Calculated properties

When a (31-1)-oriented Ca2V3O8 surface (C2/m) (terminated by 2 O over VO, from the bulk band edges) is calculated with r2SCAN+U, the conduction band minimum below the vacuum level is 4.14 eV.
When a (11-20)-oriented magnesium cyanamide surface (R-3m) (terminated by MgCN2 over MgCN2, from the bulk band edges) is calculated with r2SCAN, the conduction band minimum below the vacuum level is 1.25 eV.
We ran r2SCAN on a (110)-oriented La11Y5O24 surface (C2) (terminated by LaO2 over Y2O, from the bulk band edges) and found that its conduction band minimum below the vacuum level is 1.08 eV.
We ran HSE06 on a (001)-oriented Ca2TiO4 surface (Fddd) (terminated by 2 O over Ca2Ti, from the bulk band edges) and found that its conduction band minimum below the vacuum level is 2.32 eV.
When the (001) surface of MgP4 (P21/c) (ending in half a plane of P over 2 P, from the bulk band edges) is calculated with r2SCAN, the conduction band minimum below the vacuum level is 4.74 eV.
When a (100)-oriented TaRuAs surface (F-43m) (terminated by a half layer of Ru over TaAs, from the bulk band edges) is calculated with r2SCAN, the conduction band minimum below the vacuum level is 3.45 eV.
We ran HSE06 on a (100)-oriented barium dititanate surface (C2/m) (terminated by O over TiO, from the bulk band edges) and found that its conduction band minimum below the vacuum level is 3.40 eV.
We ran r2SCAN+rVV10 on a (111)-oriented C7H9BrCuN surface (C2/c) (terminated by H (out of CH2) over a half layer of H, HBr (out of H2Br), a half layer of C2H2, H (out of H2Br), a half layer of H, CH, 2 H, CH (out of CH2), C, 2 C, CuC, 3 H, C, N and CuCH2Br, from the bulk band edges) and found that its conduction band minimum below the vacuum level is 2.59 eV.
When a (001)-oriented copper oxychloride surface (P2_1/m) (terminated by Cl over H, from the bulk band edges) is calculated with HSE06, the conduction band minimum below the vacuum level is 3.32 eV.
We ran r2SCAN on the (001) surface of Ca2B2O5 (P21/c) (ending in O over Ca, from the bulk band edges) and found that its conduction band minimum below the vacuum level is 0.94 eV.
When the (111) surface of Na5VO5 (Pbcm) (ending in half a plane of Na4O2 over 2 Na, from the bulk band edges) is calculated with HSE06, the conduction band minimum below the vacuum level is 0.40 eV.
When the (11-1) surface of BiRuO4 (C2/c) (ending in O over half a plane of Bi and O, from the bulk band edges) is calculated with r2SCAN, the conduction band minimum below the vacuum level is 4.70 eV.
We ran HSE06 on a (001)-oriented Ho2ZnS4 surface (Pnma) (terminated by Zn over a half layer of S, S and 4 Ho, from the bulk band edges) (remark: 4f levels left out) and found that its conduction band minimum below the vacuum level is 3.36 eV.
When the (001) surface of Zn2Sn2SbP3 (C2) (ending in half a plane of Sb over Zn, from the bulk band edges) is calculated with r2SCAN+rVV10, the conduction band minimum below the vacuum level is 3.91 eV.
When the (001) surface of Ag2Al2Se3S (C2) (ending in Ag over Se, from the bulk band edges) is calculated with r2SCAN, the conduction band minimum below the vacuum level is 3.90 eV.
We ran r2SCAN+rVV10 on a (001)-oriented Ag2Al2TeSe3 surface (C2) (terminated by Se over Al, from the bulk band edges) and found that its conduction band minimum below the vacuum level is 4.25 eV.